According to r2SCAN+U, orthorhombic Ca2LaFe3O8 (Pmc21) has a splitting between the top valence band and the next same-spin band of 0.00 eV. According to DFT (r2SCAN), TlCrRuO6 (P312) has a splitting between the top valence band and the next same-spin band of 0.12 eV. At the r2SCAN+U+rVV10 level, LiFe2Br6 (C2/c) shows a splitting between the top valence band and the next same-spin band of 0.10 eV. According to DFT (r2SCAN), Ca3In2NpN6 (C2/m) has a splitting between the top valence band and the next same-spin band of 0.00 eV. At the r2SCAN+U level, tetragonal SrCaMn2O6 (I-42m) shows a splitting between the top valence band and the next same-spin band of 0.00 eV. According to r2SCAN+U, Magnéli phase Ti6O11 has a splitting between the top valence band and the next same-spin band of 0.15 eV. According to r2SCAN+U, ZnCoGeO4 (Cmcm) has a splitting between the top valence band and the next same-spin band of 0.18 eV. At the DFT (r2SCAN) level, monoclinic Na3LiPu2O6 (C2/m) shows a splitting between the top valence band and the next same-spin band of 0.00 eV. According to DFT (r2SCAN), LaRh2O6 (P-31m) has a splitting between the top valence band and the next same-spin band of 0.00 eV. At the r2SCAN+U+rVV10 level, Cs2CaCrI6 (C2/m) shows a splitting between the top valence band and the next same-spin band of 0.89 eV. According to r2SCAN+rVV10, monoclinic Li2NpSbTe4 (P2/m) has a splitting between the top valence band and the next same-spin band of 0.34 eV. According to DFT (r2SCAN), stannite-type Cu2CoSiS4 has a splitting between the top valence band and the next same-spin band of 0.41 eV. According to r2SCAN+U, triclinic Fe2Ti3W(PO4)6 (P1) has a splitting between the top valence band and the next same-spin band of 0.21 eV and a magnitude of the VBM offset between spin channels of 2.49 eV. According to r2SCAN+U, monoclinic LuMoO4 (C2/c) has a splitting between the top valence band and the next same-spin band of 0.03 eV. According to r2SCAN+rVV10, rhombohedral Tl2PuBrCl4 (R-3m) has a splitting between the top valence band and the next same-spin band of 0.00 eV.